Computed values

Task: estimate the r2SCAN on r2SCAN+rVV10 geometries result for a C atom (bonded to 3 H and C; one of 3 alike) of intact adsorbed AlEt3 on α-cristobalite SiO₂(101) with 4.9 Q³ silanols/nm² (surface coverage 0.61 nm⁻²).
Answer: C Bader charge (ground state) 0.06 e, atoms-in-molecules (AIM) charge on C with the core vacancy present and its charge counted -1.07 e, gain in QTAIM electron population of the adsorbate due to the core hole (exaggerates the charge transfer) 0.05 and initial-state C 1s CLS range over like atoms (max − min) 0.60 eV